{"compound": "Sc2Te", "space_group": "P63mc", "method": "r2SCAN+D3(BJ)-ATM", "DOS within ~0.2 eV of EF [states/eV per atom]": 1.305}
{"compound": "tetragonal PtCo2Al", "space_group": "I-4m2, No. 119", "method": "r2SCAN+SOC", "DOS within ~0.2 eV of EF [states/eV per atom]": 0.725, "maximum local spin moment [μ_B]": 1.719, "maximum absolute m_orb over all atomic sites [μ_B]": 0.078}
{"compound": "tetragonal RuCuGa2", "space_group": "P4/mmm, No. 123", "system": "constrained to the RuIrGa2 lattice", "method": "DFT (LDA)", "DOS within ~0.2 eV of EF [states/eV per atom]": 0.498}
{"compound": "tetragonal TiRhPtAl", "space_group": "I-4m2, No. 119", "method": "r2SCAN-L", "remark": "doubtful: the average over energy may be far from the value at the Fermi level itself, and can even change the other way", "DOS within ~0.2 eV of EF [states/eV per atom]": 0.428}
{"compound": "orthorhombic CaLaRuNi", "space_group": "Amm2, No. 38", "method": "DFT-HSE06", "DOS within ~0.2 eV of EF [states/eV per atom]": 0.461, "average Fermi velocity [10⁵ m/s]": 4.308}
{"compound": "tetragonal AgY2", "space_group": "P4/mmm, No. 123", "system": "constrained to the MgY2 lattice", "method": "WC", "DOS within ~0.2 eV of EF [states/eV per atom]": 1.224}
{"compound": "cubic Ca2AgSi", "space_group": "Fm-3m, No. 225", "method": "DFT-PBEsol", "DOS within ~0.2 eV of EF [states/eV per atom]": 0.430, "average Fermi velocity [10⁵ m/s]": 5.315, "G_VRH [GPa]": 22.03, "Hill-averaged Young's modulus [GPa]": 57.66, "elastic stiffness coefficient c11 [GPa]": 61.62, "elastic stiffness coefficient c12 [GPa]": 44.54}
{"compound": "rhombohedral LaNiCuGa", "space_group": "R3m, No. 160", "system": "+1.5% uniaxial strain parallel to [1-100]", "method": "r2SCAN+rVV10", "DOS within ~0.2 eV of EF [states/eV per atom]": 0.664, "average Fermi velocity [10⁵ m/s]": 4.091, "energy relative to the unstrained structure [meV atom⁻¹]": 1.489, "σ (uniaxial, tension positive) [GPa]": 1.690}
{"compound": "tetragonal ZrTaNb2N4", "space_group": "P4mm, No. 99", "method": "DFT-HSE06", "DOS within ~0.2 eV of EF [states/eV per atom]": 0.346}
{"compound": "cubic BaMoO3", "system": "(001) in-plane biaxial strain of +1.2%", "method": "PBEsol+U", "DOS within ~0.2 eV of EF [states/eV per atom]": 0.376, "energy relative to the unstrained structure [meV atom⁻¹]": 2.722, "average of the two in-plane principal stresses (tension taken as positive) [GPa]": 3.532}
{"compound": "trigonal Ca3Cd2", "space_group": "P-3m1, No. 164", "system": "constrained to the Ca3Ag2 lattice", "method": "DFT (LDA)", "DOS within ~0.2 eV of EF [states/eV per atom]": 0.666}
{"compound": "hexagonal NbCuSn", "space_group": "P63/mmc, No. 194", "method": "HISS", "DOS within ~0.2 eV of EF [states/eV per atom]": 0.685}
{"compound": "tetragonal Al4NP2Bi", "space_group": "P-4m2, No. 115", "method": "DFT-PBEsol", "DOS within ~0.2 eV of EF [states/eV per atom]": 0.159, "G_VRH [GPa]": 26.56, "Hill-averaged Young's modulus [GPa]": 72.13, "elastic stiffness coefficient c11 [GPa]": 121.7, "elastic stiffness coefficient c12 [GPa]": 75.29, "elastic stiffness coefficient c13 [GPa]": 71.48}
{"compound": "cubic IrCd2", "space_group": "Fm-3m, No. 225", "system": "constrained to the IrIn2 lattice", "method": "AM05+SOC", "DOS within ~0.2 eV of EF [states/eV per atom]": 0.613, "average Fermi velocity [10⁵ m/s]": 3.913}
{"compound": "rhombohedral NbIr3Si4", "space_group": "R3, No. 146", "method": "DFT-r2SCAN", "DOS within ~0.2 eV of EF [states/eV per atom]": 0.381}
{"compound": "PtIr", "space_group": "Pmmn", "method": "DFT-HSE06", "DOS within ~0.2 eV of EF [states/eV per atom]": 0.700, "average Fermi velocity [10⁵ m/s]": 6.181}
{"compound": "cubic MoRuNiAl", "space_group": "F-43m, No. 216", "method": "DFT-PBEsol", "DOS within ~0.2 eV of EF [states/eV per atom]": 1.144, "average Fermi velocity [10⁵ m/s]": 2.114, "spin polarization P close to the Fermi level [%]": -34.93, "maximum local spin moment [μ_B]": 0.495}
{"compound": "tetragonal Sc2ZrAlC", "space_group": "P4/mmm, No. 123", "method": "r2SCAN+SOC", "DOS within ~0.2 eV of EF [states/eV per atom]": 0.379}
{"compound": "hexagonal SrCuSb", "space_group": "P-6m2, No. 187", "method": "TM", "DOS within ~0.2 eV of EF [states/eV per atom]": 0.291, "average Fermi velocity [10⁵ m/s]": 3.815}
{"compound": "cubic Ir7In", "space_group": "Fm-3m, No. 225", "method": "HSEsol", "DOS within ~0.2 eV of EF [states/eV per atom]": 0.703}
{"compound": "TaSe2", "space_group": "R-3m", "system": "+3.38% shear strain between [1-100] and [11-20]", "method": "r2SCAN+D3(BJ)", "DOS within ~0.2 eV of EF [states/eV per atom]": 0.535, "average Fermi velocity [10⁵ m/s]": 5.072, "energy relative to the unstrained structure [meV atom⁻¹]": 4.453, "shear stress [GPa]": 1.850}
{"compound": "C16 Zr2Ni", "space_group": "I4/mcm, No. 140", "system": "+1.5% uniaxial strain parallel to [110]", "method": "AM05", "DOS within ~0.2 eV of EF [states/eV per atom]": 1.058}
{"compound": "rhombohedral In4AlAs3Sb2", "space_group": "R3m, No. 160", "system": "(0001) biaxial strain, ε∥ = +1.5%, ε⊥ = 0", "method": "DFT-HSE06", "DOS within ~0.2 eV of EF [states/eV per atom]": 0.025, "energy relative to the unstrained structure [meV atom⁻¹]": 5.147, "average of the two in-plane principal stresses (tension taken as positive) [GPa]": 1.779}
{"compound": "orthorhombic ordered CaGa0.5Al0.5", "space_group": "Cmcm, No. 63", "method": "DFT (LDA)", "DOS within ~0.2 eV of EF [states/eV per atom]": 0.658}